Calculated properties

triclinic GaMnSr2O5 [P1] by r2SCAN meta-GGA -> E_form -2.57 eV atom⁻¹
triclinic Pb5O2F6 [P1] by DFT (PBE) -> net spin moment 0.00 μB/atom
CoIBr [P3m1], double counting: following, kelvin: 600 by PBEsol+DMFT at 600 K, paramagnetic -> calculated energy gap of the paramagnetic state from dynamical mean-field theory 3.5 eV, largest long-lived local moment along one axis in paramagnetic DMFT 2.9 Bohr magnetons, max. local √⟨m_z²⟩ (DMFT) 2.94 Bohr magnetons
rhombohedral Co3TiB2 [R-3m] by DFT (PBE) -> net spin moment 0.00 μB/atom
monoclinic MoRbI4 [P21/m] by r²SCAN+rVV10 -> atomic volume 43.5 Å³ per atom
trigonal ZrPa2O5S2 [P3m1] by r2SCAN meta-GGA -> r2SCAN electronic dielectric constant 6.28
trigonal Sn2BrF3 [P-3m1] by HSE06 hybrid DFT -> E_form -1.92 eV atom⁻¹
tetragonal AuLiI2 [P4222] by r²SCAN+rVV10 -> net spin moment 0.00 μB/atom